Calculated properties

Fe6ZnInN2 (R-3m), (10-11) face by r²SCAN => specific surface energy 1.41 J m-2
ZrSBr (Pmmn), (001) face by r2SCAN+rVV10 => specific surface energy 0.14 J m-2